Computed values

According to r2SCAN ΔSCF on r2SCAN+rVV10 geometries, a C atom (bonded to O and 3 C) of intact adsorbed tBuOH on amorphous Al2O3 surface with OH at an areal density of 7.2 nm⁻² (0.90 nm⁻² coverage) (remark: not checked against measurements; one small patch, and a learned potential made the glass; the surface is metastable, as it has a lower form) has a core-level C 1s binding-energy shift (relative to C bonded to O and 3 C in gaseous tBuOH) of 0.63 eV, an initial-state part of the C 1s shift (relative to C bonded to O and 3 C in gaseous tBuOH) of 1.51 eV and a final-state (screening) part of the C 1s shift (relative to C bonded to O and 3 C in gaseous tBuOH) of -0.88 eV.
According to LAK on r2SCAN geometries, an O atom (bonded to 2 In and 1 Zn; 3.90 Å from the defect) at interstitial H (charge +1; as a hydroxyl; nearest metals Zn at 2.4 Å, Zn at 2.4 Å, In at 2.5 Å, Zn at 2.8 Å and In at 2.9 Å) in a-InGaZnO (In:Ga:Zn = 5:1:6) (remark: such values missed their lab check; a learned potential made the glass) has a C_Q (e²qQ/h) of ¹⁷O of 3.98 MHz.
According to PBEsol on r2SCAN geometries, solute W atoms in tantalum nitride (TaN) [P-6m2] (rich limits from the elemental reference phases or the onset of spontaneous vacancy formation, neglecting secondary compound phases) (remark: not checked against measurements) has an equilibrium E_a for interstitial diffusion from the ground-state site, Ta-rich of 14.65 eV and an equilibrium E_a for interstitial diffusion from the ground-state site, N-rich of 17.32 eV.
According to r2SCAN, polar orthorhombic (Pca21) ZrO2 with La on 3.12% of the cation sites and Ta on 3.12% of the cation sites (stress-free, one quasi-random Zr30LaTaO64 cell, uniform polarization reversal through the tetragonal structure) (remark: not checked against measurements) has a ferroelectric switching energy barrier of 37.5 meV per formula unit, a relative energy of the reversed state (initial state = 0, dopants not redistributed) of -4.0 meV per formula unit and a P_sp (half the switching charge along c) of 50.3 μC/cm2.
At the rev-vdW-DF2 level, WH2(cyclo[CCHCHCHCH])Cp adsorbed on W(110) (remark: this method missed its lab check) shows an E_f [reference phases: W(s), CH4(g), H2(g)] of 7.08 eV.
According to PBEsol on HSE06 geometries, Cu(Si) in quartz (silica) [P3_221] (charge +1, spin 2, about C2 symmetry, nucleus: O with 2 Si at 1.59 to 1.63 Å, 4.22 Å from the atom with the most spin, mean of 2 alike) (remark: a lower, rearranged state exists) has a ¹⁷O isotropic hyperfine coupling constant of -1.10 MHz, an axial component of the ¹⁷O hyperfine tensor, (A∥ − A_iso)/2 of -2.80 MHz, an oxygen-17 quadrupole coupling constant (QCC) of -4.44 MHz and an integrated spin magnetization in the atom's Voronoi volume of 0.071 electrons.
At the rev-vdW-DF2 on r2SCAN+rVV10 geometries level, one Se atom on free-standing monolayer h-BN with a single B vacancy (remark: r2SCAN+rVV10 missed the one such barrier measured; only between two bound sites, not for getting free; leaving the opening costs more; partly strain, at r2SCAN+rVV10's lattice constant) shows an E_a for sheet penetration from the landing site of 3.37 eV.
At the rev-vdW-DF2 level, the band of the bend of OH bonded to two Hf (the higher in wavenumber of 2 such; 3 modes per cell) at the reacting site before the step O-H* + HfI4 → O-HfI3* + HI on hydroxylated monoclinic HfO2(-111), with 2.3 terminal OH and 2.3 bridging OH per nm² (1.3 nm² cell) (remark: not checked against measurements) shows a per-cell infrared absorption intensity for light polarized normal to the surface of 0.6 km/mol.